First-principles data

Q: What does ωB97M-V//ωB97X-D3(BJ) give for the dissociative attachment process e + MoO2Br → Br + MoO2⁻ in the gas phase (remark: not checked against measurements)?
A: The Eth (thermochemical, 0 K) is 1.74 eV.

Q: What does r²SCAN+rVV10 give for monolayer WS2 supported by a polar CuInP2S6 monolayer ((2×2)/(1×1) heterostructure, polar layer lattice-matched by strain, upon switching its polarization from away from to toward WS2) (remark: not checked against measurements)?
A: The ΔE per unit area is -1.64 meV/Å², the electrostatic potential step change, top minus bottom vacuum is 0.988 V, the change in ΔEV (EV of WS2 minus EV of the polar layer) is -0.453 eV, the conduction-band offset shift Δ[Ec(WS2) − Ec(polar layer)] is -0.518 eV and the shift in mean atomic-site electrostatic potential of WS2 with respect to that of the polar layer is 0.487 V.

Q: What does transition-state theory on optB88-vdW//r²SCAN+rVV10 give for the reaction O-[C6H11]* + HfCl4 → O-HfCl3* + [C6H11]Cl at a full inhibitor layer of 3-hexyne (bound by hexyne + H* → C6H11*; 2.7 per nm²), less one molecule per cell, on amorphous TiO2 surface with an OH density of 4.1 nm⁻² (10 Pa gas pressure, 1.46 nm² cell) (remark: not checked against measurements; from a constrained structure, not a true saddle; one patch of a glass that a learned potential made; with estimated vibrations)?
A: The log10 of the rate constant from the adsorbed state in s⁻¹ at 250 °C is -6.2.

Q: What does a collision-limit estimate on PBE0-D3(BJ) give for the gas-phase reaction [ZnMeCl]2 → 2 ZnMeCl (remark: not checked against measurements)?
A: The maximum possible log10 k∞ at 200 °C, k∞ in s⁻¹ is 8.5, the maximum possible log10 k∞ at 300 °C, k∞ in s⁻¹ is 9.9 and the maximum possible log10 k∞ at 400 °C, k∞ in s⁻¹ is 10.8.

Q: What does one-shot HSE06 on r²SCAN+rVV10 orbitals and geometries give for a free-standing (001) slab of tetragonal (P42/nmc) Hf0.5Zr0.5O2 with 2 cation layers (indexed on a 3.6 × 3.6 × 5.2 Å cell, Hf and Zr in alternate planes, in-plane lattice relaxed, with areas as cut, bare, held to its symmetry) (remark: not checked against measurements)?
A: The bulk energy of the parent phase with respect to monoclinic P21/c bulk is 125.5 meV per cation.

Q: What does rev-vdW-DF2//r²SCAN+rVV10 give for BuSH adsorbed on α-cristobalite SiO2(101) with 4.9 single silanols per nm² (coverage 0.61 per nm², intact) (remark: the same calculation in r2SCAN+rVV10 missed its lab check)?
A: The adsorption energy E_ads (negative = exothermic) is -0.63 eV.

Q: What does LAK with a full core hole on r²SCAN geometries give for an O atom (neighbours Zn at 1.88 Å (which has 4 O), In at 2.13 Å (5 O), In at 2.26 Å (6 O), In at 2.48 Å (6 O)) in amorphous In-Ga-Zn oxide (In:Ga:Zn = 1:1:2) (defect-free, quenched sample 2, 1 eV broadening, energy scale calibrated to ZnO's measured peak) (remark: not checked against measurements; a learned potential made the glass)?
A: The σ_peak (O K-edge absorption, 1st of 4 peaks) is 0.82 Mb, the O K-edge XAS peak cross-section (peak 2 of 4) is 0.61 Mb, the O K-edge XANES intensity at the top of peak 3 of 4 (as a cross section) is 0.46 Mb and the oxygen K-edge X-ray absorption cross section at peak 4 of 4 is 0.39 Mb.

Q: What does optB88-vdW//r²SCAN+rVV10 give for diethyl disulfide adsorbed on bare W(110) slab (lateral cell area: 1.13 nm²) (remark: not checked against measurements; a lower, reacted state exists)?
A: The non-dissociative adsorption energy (negative if bound) is -2.12 eV.

Q: What does rev-vdW-DF2 give for solid C4H11ClGe (SMILES [CH3][Ge]([CH3])([CH3])[CH2]Cl) (molecular crystal, space group Pna21, 4 formula units per primitive cell, hypothetical packing copied from the Si analogue) (remark: this method missed its lab check on differences between like compounds)?
A: The zero-point energy contribution to the sublimation enthalpy is -2.8 kJ/mol.

Q: What does r²SCAN-D4//ωB97X-D3(BJ) give for the gas-phase dissociative electron attachment e⁻ + MoCpMe(CO)3 → MoCp(CO)3⁻ + CH3 (remark: not checked against measurements)?
A: The Eth (thermochemical, 0 K) is -0.88 eV.

Task: estimate the BEEF-vdW on rescaled rev-vdW-DF2 geometries result for O in place of one Si atom in the top plane of the Co/Si-terminated CoSi2(110) surface (O relaxes off the site) (remark: the same calculation in rev-vdW-DF2 missed its lab check on pure metals; metastable, as the impurity lies lower away from the site).
Answer: ΔE for host + H2O(g) → host with O replacing one Si + H2(g) + Si(s) 1.11 eV and E_segr from a like site at 3.8 Å depth to this site (negative if exothermic) -1.72 eV

Task: estimate the HSE06 on r²SCAN+rVV10 geometries result for CaZrO3 (perovskite) ((001) film, -3% epitaxial strain, P21/m structure) (remark: not checked against measurements).
Answer: calculated electronic band gap 5.67 eV

Task: estimate the LAK on r²SCAN geometries result for an H atom (neighbours Zn at 1.78 Å (which has 4 O), In at 1.91 Å (5 O); nearest O at 2.45 and 2.58 Å) at interstitial H (charge -1; as H on metal; nearest metals Zn at 1.8 Å, In at 1.9 Å, Ga at 2.7 Å, In at 3.2 Å and Ga at 3.2 Å) in amorphous In-Ga-Zn oxide (In:Ga:Zn = 1:3:2) (remark: such values missed their lab check, which had only other elements; a learned potential made the glass; usually not the lowest form at this charge).
Answer: NQCC C_Q for ²H 0.037 MHz and electric field gradient asymmetry parameter 0.66

Task: estimate the a collision-limit estimate on ωB97M-V//PBE0-D3(BJ) result for the gas-phase reaction CuCp → Cu + Cp (remark: not checked against measurements).
Answer: maximum possible log10 k∞ at 200 °C, k∞ in s⁻¹ -8.4, maximum possible log10 k∞ at 300 °C, k∞ in s⁻¹ -3.9 and maximum possible log10 k∞ at 400 °C, k∞ in s⁻¹ -0.8

Q: What does r2SCAN meta-GGA give for a Ga atom (bonded to 4 O; 2.51 Å from the defect) at an O vacancy (charge +2; the missing O was bonded to 1 In, 1 Ga and 1 Zn; nearest metals In at 1.9 Å, Zn at 2.0 Å, Ga at 2.5 Å, Ga at 3.1 Å and Ga at 3.3 Å) in InGaZnO4 (amorphous, quench rate = 270 K/ps) (remark: such values missed their lab check; a learned potential made the glass)?
A: The gallium-71 quadrupolar coupling C_Q is 20.7 MHz and the electric field gradient asymmetry parameter is 0.40.

Q: What does LAK on r²SCAN geometries give for beryllium-doped GaAs (F-43m) with a dopant concentration of 3.4×10²⁰ atoms/cm³ (1.56% of the gallium replaced) (periodic neutral impurities, r2SCAN lattice of the undoped host, spin-orbit coupling neglected) (remark: not checked against measurements)?
A: The height of the L valley above the bottom of the conduction band in the pure host is 0.271 eV and the Δ(EL − Ec) of the L conduction valley on doping is -0.007 eV.

Task: estimate the ωB97M-V/C-PCM//B3LYP-D4 result for the aqueous Ga(OH)2(H2O)-NHGa(OH)2(H2O) + H3PO4 reaction (Ga–N cleavage, GaN cluster model) (3 additional explicit H₂O, etchant at 1 mol L⁻¹, path starting with binding of the new group at the metal center) (remark: this method missed its lab check; no saddle was found, so a constrained structure stands in for it; includes the metal's uptake of water; the metal may hold too few waters; forms with a further bridge, which can be much lower, were left out).
Answer: relative Gibbs energy of TS1 (Ga-O formation, 25 °C, separated reactants taken as zero) 6.0 kJ/mol

Q: What does transition-state theory on rev-vdW-DF2//r²SCAN+rVV10 give for the reaction Mo(NtBu)2(NMe2)2 → Mo(NtBu)2(NMe2)* + NMe2* (Mo(NtBu)2(NMe2)2 = bis(tert-butylimido)bis(dimethylamido)molybdenum) at a full inhibitor layer of (dimethylamino)trimethylsilane (bound by SiMe3(NMe2) → SiC5H14N* + ½ H2; 2.0 per nm²) on bare Mo(110) (1.54 nm² cell, gas at 10 Pa) (remark: not checked against measurements; the inhibitors move aside, over an unknown barrier; with estimated vibrations)?
A: The log10 of the rate constant from the adsorbed state in s⁻¹ at 250 °C is -12.3.

Task: estimate the B2GP-PLYP-D3(BJ)//ωB97X-D3(BJ) result for the dissociative attachment process e + TeO2(OH)2 → O + TeO(OH)2⁻ in the gas phase (remark: not checked against measurements).
Answer: Eth (thermochemical, 0 K) 0.89 eV

Q: What does LAK + Landauer transport give for interstitial O at the asymmetric 77° grain boundary (9 -5 -4 -3)/(-3 8 -5 -7) in hcp Ru (site ranked 10 of 116 from the most stable by a learned potential, 1.09 solute atoms per nm²) (remark: the same calculation in r2SCAN missed its lab check on pure metals' clean boundaries)?
A: The ΔγGB (specific resistance change from the clean GB) is 0.027 fΩ m², the resistance-area product is 0.740 fΩ m², the average reflection probability R for electrons incident from the (9 -5 -4 -3) grain is 52.3 %, the average reflection probability R for electrons incident from the (-3 8 -5 -7) grain is 55.9 % and the ballistic Landauer conductance per unit area is 0.7315 ×10¹⁵ S/m².

Q: What does r²SCAN-D4//ωB97X-D3(BJ) give for the gas-phase dissociative electron attachment e⁻ + MoCl2(OEt) → MoCl(OEt) + Cl⁻ (remark: not checked against measurements)?
A: The Eth (thermochemical, 0 K) is 0.72 eV.

Task: estimate the transition-state theory on RPBE//r²SCAN+rVV10 result for the etch step HCl(g) → Cl (on 1 Al) + H (on 3 Al) (HCl breaking its H-Cl bond) on Al (111) surface, no adsorbates (lateral cell area of 1.10 nm²) (remark: not checked against measurements).
Answer: log10 of the pseudo-first-order rate constant in s⁻¹ per free site, from the gas at 1 Torr and 25 °C -1.7, log10 of the pseudo-first-order rate constant in s⁻¹ per free site, from the gas at 1 Torr and 250 °C 0.6 and log10 of the pseudo-first-order rate constant in s⁻¹ per free site, from the gas at 1 Torr and 600 °C 2.0

Task: estimate the r²SCAN with HSE06 band edges result for Ag on Y's site in cubic Y2O3 (Ia-3) (on the 8a site with 6 O neighbours at a mean 2.28 Å).
Answer: max. stable charge state q 2 e and minimum stable charge state -2 e

Q: What does PBE0-D3(BJ)//ωB97X-D3(BJ) give for gaseous InH(NH2) (name: amidohydridoindium) (remark: not checked against measurements; a structure keeps a stray imaginary mode)?
A: The adiabatic ionisation energy is 6.63 eV, the AEA is 1.45 eV and the vertical detachment energy of the anion is 1.72 eV.